corundum-type gallium oxide / r2SCAN shifted to the HSE06 gap / direct absorption onset at α = 1 μm⁻¹: 4.88 eV / calculated absorption edge offset above Eg: 0.25 eV / direct absorption onset at α = 10 μm⁻¹: 5.69 eV / optical absorption coefficient for vertical transitions at a wavelength of 589 nm: 0.00 per μm / ideal solar cell efficiency η (thickness L = 0.5 μm, direct absorption): 0.0 %
C6H20N3O8P (P21) / r2SCAN+rVV10 shifted to the HSE06 gap / direct absorption onset at α = 1 μm⁻¹: 6.15 eV / calculated absorption edge offset above Eg: 0.04 eV / direct absorption onset at α = 10 μm⁻¹: 6.17 eV / optical absorption coefficient for vertical transitions at a wavelength of 589 nm: 0.00 per μm / ideal solar cell efficiency η (thickness L = 0.5 μm, direct absorption): 0.0 %